Simulation summary

Formula	Case	Method	Remark	Free-energy increase ΔG at 25 °C between the two states identified by ωB97M-V as setting the barrier [kJ/mol]
oxidative attack of aqueous HO2⁻ on the Ge–Si bond of the Ge(OH)2F–SiH3 cluster model of SiGe	3 further explicit waters, etchant at 1 mol/L, multistep oxidation	B3LYP-D4/C-PCM	this method missed its lab check; ωB97M-V's barriers for Ge and SiGe are far above those from measured etch rates	66.5
splitting of SiF3–CH3 (a cluster mimicking low-k organosilica) at the Si–C bond by HF under aqueous conditions	1 further explicit water, etchant at 1 mol/L, associative path	B3LYP-D4/C-PCM	this method missed its lab check	160.8
the aqueous cleavage of the Si-H bond of Si(SiH3)2(OH)-H (a cluster model of silicon) by water	3 further explicit waters, in pure water, associative path	B3LYP-D4/C-PCM	this method missed its lab check	110.4
reaction Si(OH)3-OZr(OH)3 + OH⁻ (aqueous Si–O cleavage, Zr silicate cluster model)	3 further explicit waters, etchant at 1 mol/L, associative path	B3LYP-D4/C-PCM	this method missed its lab check; the metal has fewer neighbors than in many solids, so may react far more easily than its film; the metal may hold too few waters; forms with a further bridge, which can be much lower, were left out	95.7
the aqueous cleavage of the In-O bond of In(OH)2(H2O)-OGa(OH)2(H2O) (a cluster model of an oxide of In, Ga, Zn or Sn, such as IGZO or ITO) by oxalic acid	3 further explicit waters, etchant at 1 mol/L, a path on which the metal first binds the new group	B3LYP-D4/C-PCM	this method missed its lab check; the metal has fewer neighbors than in many solids, so may react far more easily than its film; the metal may hold too few waters; ωB97M-V's barriers on metals are below measured ones; forms with a further bridge, which can be much lower, were left out	59.4
aqueous-phase rupture of the W–O linkage in WO2(OH)-OWO2OH, a cluster mimicking WO3, by HF2⁻ in the presence of NH4⁺	3 further explicit waters, etchant at 1 mol/L, its parts already together, a path on which the metal first binds the new group	B3LYP-D4/C-PCM	this method missed its lab check; the metal has fewer neighbors than in many solids, so may react far more easily than its film; the metal may hold too few waters; ωB97M-V's barriers on metals are below measured ones; forms with a further bridge, which can be much lower, were left out	52.5
H3PO4-induced splitting of Si(CH3)(NH2)2-NHSiH3 (SiCN model cluster) at its Si–N bond under aqueous conditions	3 further explicit waters, etchant at 1 mol/L, associative path	B3LYP-D4/C-PCM	this method missed its lab check; probably overstates the barrier, as another protonated group would leave first; ωB97M-V's Si-N barriers are far below those from measured etch rates	46.1
Si(OH)2-Si bond cleavage on model Si(100) (edge of a Si10 cage, H caps, etchant: F⁻, solvent: water)	3 further explicit waters, etchant at 1 mol/L, associative path	B3LYP-D4/C-PCM	this method missed its lab check	53.3
aqueous cleavage of the Ga-O bond of Ga(OH)2(H2O)-OSn(OH)3 (a cluster model of an oxide of In, Ga, Zn or Sn, such as IGZO or ITO) by HF with H3O⁺	3 further explicit waters, etchant at 1 mol/L, its parts already together, a path on which the metal first binds the new group	B3LYP-D4/C-PCM	this method missed its lab check; the metal has fewer neighbors than in many solids, so may react far more easily than its film; the metal may hold too few waters; ωB97M-V's barriers on metals are below measured ones; forms with a further bridge, which can be much lower, were left out	26.6
wet-etch step in which aqueous HF2⁻ breaks the Si-Ge bond of the SiGe cluster model Si(GeH3)3-GeH3	3 further explicit waters, etchant at 1 mol/L, associative path	B3LYP-D4/C-PCM	this method missed its lab check; ωB97M-V's barriers for Ge and SiGe are far above those from measured etch rates	126.7
aqueous-phase H2O2 oxidation of the Ge-Ge bond in a GeH(SiH3)2-GeH3 cluster representing SiGe	3 further explicit waters, etchant at 1 mol/L, one-step oxidation	B3LYP-D4/C-PCM	this method missed its lab check; B3LYP-D4 and ωB97M-V disagree, so the saddle may be misplaced; ωB97M-V's barriers for Ge and SiGe are far above those from measured etch rates	148.7
the aqueous cleavage of the Si-N bond of Si(NH2)3-N(SiH3)2 (a cluster model of silicon nitride) by H2F3⁻	3 further explicit waters, etchant at 1 mol/L, associative path	B3LYP-D4/C-PCM	this method missed its lab check; probably overstates the barrier, as another protonated group would leave first; ωB97M-V's Si-N barriers are far below those from measured etch rates	58.9